Computed values

According to DFT-r2SCAN, Ba3LaNb3O12 (P-1) has a volume of 14.2 Å³ per atom.

According to r2SCAN+rVV10, Bi2GaSnTe6 (P21/m, monoclinic) has a volume of 33.5 Å³ per atom.

At the DFT-r2SCAN level, BaTaCu2As3 (Pnma, orthorhombic) shows a volume of 20.3 Å³ per atom.

At the r2SCAN+rVV10 level, Cu3Mg3MnO8 (C2/m, monoclinic) shows a volume of 9.9 Å³ per atom.